[LDA] GaBAsSb (R3m), (11-20)-oriented surface, 7.6 Å film: CBM depth below vacuum = 4.55 eV
[r2SCAN] B3N2P (P3m1), (11-20)-oriented surface, 8.3 Å film: CBM depth below vacuum = 4.31 eV
[PBE0@PBE] ordered W0.5Mo0.5O3 (Pm), ultrathin sheet, 2 layers (remark: doubtful): CBM depth below vacuum = 7.43 eV
[r2SCAN+D3(BJ)] LiBiCl4 (C2/m), ultrathin sheet, 2 layers: CBM depth below vacuum = 4.48 eV